Simulation summary

Calculations on interstitial Al in zinc-blende BP in F-43m with HSE06 hybrid DFT (remark: this charge state isn't settled) yield a d_min(Al–B), q = +1 of 2.03 Å and a d_min(Al–B), q = 0 of 1.98 Å.